Computed values

Task: estimate the MACE-MPA-0 (machine-learned potential) result for Hf substituting for La in LaZnAl2Si (I4mm) (1 in 9).
Answer: substitution energy 2.13 eV

Task: estimate the PET-OMat-S (machine-learned potential) result for Cu substituting for V in D022 VPt3 (I4/mmm) (1 in 8).
Answer: substitution energy 1.34 eV

Q: What does BEEF-vdW give for a platinum-for-palladium substitution (Pt(Pd)) (5-fold site) in La2Pd3TiGe4 (lanthanum palladium titanium germanide) (C222, orthorhombic) (1/9 substitution) (remark: doubtful: it includes the strain energy of another functional's geometry)?
A: The substitution energy is -0.35 eV.

Q: What does SOGGA11 give for an aluminum-for-platinum substitution (Al(Pt)) in YPt2B (yttrium platinum boride) (P3212, trigonal) (1/18 substitution) (remark: doubtful)?
A: The substitution energy is 1.92 eV.

Task: estimate the N12 result for a tin-for-phosphorus substitution (Sn(P)) (site 2 of 2) in Al2NP (P3m1, trigonal) (1/8 substitution) (remark: doubtful: it includes the strain energy of another functional's geometry).
Answer: substitution energy 2.70 eV

Task: estimate the optB88-vdW result for a hafnium-for-zirconium substitution (Hf(Zr)) (next to 6 Au and 4 Pt) in Zr2PtAu3 intermetallic (P4mm, tetragonal) (1/8 substitution) (remark: doubtful: it includes the strain energy of another functional's geometry).
Answer: substitution energy 0.00 eV

Task: estimate the MACE-MPA-0 (machine-learned potential) result for a barium-for-yttrium substitution (Ba(Y)) in alpha-yttrium dicarbide (1/8 substitution).
Answer: substitution energy 2.29 eV

Q: What does HSE06 give for a lead-for-gallium substitution (Pb(Ga)) (site 1 of 3) in Al4Ga3P6As (Cm, monoclinic) (1/9 substitution) (remark: doubtful: it includes the strain energy of another functional's geometry)?
A: The substitution energy is 2.61 eV.

Task: estimate the r2SCAN result for a gold-for-iron substitution (Au(Fe)) in Fe4PtPd intermetallic (F-43m, cubic) (1/16 substitution).
Answer: substitution energy 1.00 eV

Task: estimate the SevenNet-0 (machine-learned potential) result for a copper-for-tellurium substitution (Cu(Te)) (site 3 of 3) in monoclinic arsenic tritelluride (1/18 substitution) (remark: doubtful: it includes the strain energy of another functional's geometry).
Answer: substitution energy 1.09 eV

Task: estimate the r2SCAN+D3(BJ)-ATM result for a cadmium-for-mercury substitution (Cd(Hg)) in SnHgAg2SSe3 (Cm, monoclinic) (1/4 substitution).
Answer: substitution energy -1.00 eV

Q: What does HSE06 give for P substituting for Si (site 3 of 5) in Ge3Si5 (P2/m) (1 in 20)?
A: The substitution energy is 0.49 eV.

Task: estimate the HSE06 result for a gallium-for-zinc substitution (Ga(Zn)) in cubic zinc nitride (1/24 substitution) (remark: doubtful).
Answer: substitution energy 0.47 eV

Q: What does r2SCAN+rVV10 give for In substituting for Pb in PbB4O7 (Pmn21) (1 in 4)?
A: The substitution energy is 1.27 eV.

Task: estimate the r2SCAN+D3(BJ) result for an antimony-for-germanium substitution (Sb(Ge)) in Ga2Sr3GeSi (C2, monoclinic) (1/5 substitution) (remark: doubtful: it includes the strain energy of another functional's geometry).
Answer: substitution energy -0.45 eV

Q: What does MACE-MPA-0 (machine-learned potential) give for a phosphorus-for-sulfur substitution (P(S)) (site 4 of 8) in Ta2WSnS8 (tantalum tungsten tin sulfide) (P1, triclinic) (1/16 substitution) (remark: doubtful: it includes the strain energy of another functional's geometry)?
A: The substitution energy is 1.10 eV.

Q: What does LDA give for a selenium-for-arsenic substitution (Se(As)) (site 7 of 7) in InGa5AlAs7 (indium gallium aluminum arsenide) (Cm, monoclinic) (1/21 substitution) (remark: doubtful: it includes the strain energy of another functional's geometry)?
A: The substitution energy is 0.37 eV.

Q: What does PBEsol give for a molybdenum-for-chromium substitution (Mo(Cr)) (4-fold site) in MgCr5Se8 (magnesium chromium selenide) (I-4m2, tetragonal) (1/10 substitution)?
A: The substitution energy is 1.57 eV.

Q: What does r2SCAN give for a potassium-for-barium substitution (K(Ba)) in BaSrCa2Cu intermetallic (P2/m, monoclinic) (1/6 substitution) (remark: doubtful: it includes the strain energy of another functional's geometry)?
A: The substitution energy is 0.32 eV.

Task: estimate the LDA result for a silicon-for-arsenic substitution (Si(As)) (site 2 of 4) in Mn4As6S3 (R3m, rhombohedral) (1/12 substitution) (remark: doubtful: it includes the strain energy of another functional's geometry).
Answer: substitution energy -0.04 eV

Q: What does r2SCAN give for a tellurium-for-sulfur substitution (Te(S)) (site 5 of 5) in Pb5Mg2S5Se2 (Cm, monoclinic) (1/15 substitution)?
A: The substitution energy is 0.85 eV.

Q: What does r2SCAN give for a selenium-for-oxygen substitution (Se(O)) (site 3 of 3) in Y3BiO3 (yttrium bismuth oxide) (P-1, triclinic) (1/12 substitution)?
A: The substitution energy is 3.52 eV.

Q: What does r2SCAN+D3(BJ)-ATM give for a hafnium-for-yttrium substitution (Hf(Y)) (next to 12 Y) in CaY3 intermetallic (P-6m2, hexagonal) (1/27 substitution) (remark: doubtful: it includes the strain energy of another functional's geometry)?
A: The substitution energy is 0.45 eV.

Task: estimate the SG4 result for a bismuth-for-tellurium substitution (Bi(Te)) (site 4 of 7) in Cd2Hg4ZnTe7 (cadmium mercury zinc telluride) (Cm, monoclinic) (1/21 substitution).
Answer: substitution energy 1.82 eV